Compound  Symmetry  Functional  Remark  Top optical phonon [cm-1]
MoNi5  Cmmm, no. 65  PET-OMat-S (machine-learned potential)  without LO-TO splitting  266
Ba4PBiO  I4mm, no. 107  PBEsol  without LO-TO splitting  290
MgPd6Zn5  Cmmm  PBEsol  without LO-TO splitting  300
MnCo4Ni8  C2/m, no. 12  MEAM (force field)  without LO-TO splitting  309
Cs4TeHI  I4mm, no. 107  r2SCAN  without LO-TO splitting  613
Ti4AuAsN2  P-6m2, no. 187  PBEsol  without LO-TO splitting  579
Ba3LaS4  P2/c, no. 13  PET-MAD-S 1.6 (machine-learned potential)  without LO-TO splitting  228
HfCrAl4  Pmma, no. 51  PBEsol  without LO-TO splitting  474
LaCoGeN  P4/nmm, no. 129  PBEsol  without LO-TO splitting  597
K4ZnSb2  R-3m, no. 166  PBEsol  without LO-TO splitting  282
Fe3CoPt4  P4/mmm  PBEsol  without LO-TO splitting  270
Mg3Si2  P43212, no. 96  PET-MAD-S 1.6 (machine-learned potential)  without LO-TO splitting  385
Au3CuIn  P21/c, no. 14  PBEsol  without LO-TO splitting  188
Co3PtPd  R3m, no. 160  SevenNet-0 (machine-learned potential)  without LO-TO splitting  267
Co2Pd3Ni2  R3m, no. 160  PBEsol  without LO-TO splitting  288
MgScHfFe  P4mm, no. 99  PBEsol  without LO-TO splitting  243
LiBaBi  P4/nmm, no. 129  PET-OMAD-S (machine-learned potential)  without LO-TO splitting  314
VMoSi  P-62m, no. 189  PBEsol  without LO-TO splitting  498
YGeS  P4/nmm, no. 129  PET-OMAD-S (machine-learned potential)  without LO-TO splitting  277
Y2PdSe  R-3m, no. 166  PBEsol  without LO-TO splitting  184
Pd8AuSn2  C2/m, no. 12  PBEsol  without LO-TO splitting  215
HfZrC  P3m1, no. 156  PBEsol  without LO-TO splitting  572
Au2AgIn2  Pmmn  PET-OMat-S (machine-learned potential)  without LO-TO splitting  152
AlP3  R-3m, no. 166  PET-OMAD-S (machine-learned potential)  without LO-TO splitting  380
TiNbRu2  P4/mmm  PET-OMAD-S (machine-learned potential)  without LO-TO splitting  345
MnCo5Zn2  I4/mmm  SevenNet-l3i5 (machine-learned potential)  without LO-TO splitting  230
HfTa2Mn3  P4/mmm, no. 123  MACE-MPA-0 (machine-learned potential)  without LO-TO splitting  253
Mg2ZrTi  P4mm, no. 99  PET-OMAD-S (machine-learned potential)  without LO-TO splitting  246
In3Ga2Te5  I4/mmm, no. 139  PET-OMat-S (machine-learned potential)  without LO-TO splitting  115
HfTiAsP  P-3m1, no. 164  PBEsol  without LO-TO splitting  410
Ti3MoRh  Cmcm  PBEsol  without LO-TO splitting  303
LaAuIn  Pnma, no. 62  PET-OMAD-S (machine-learned potential)  without LO-TO splitting  169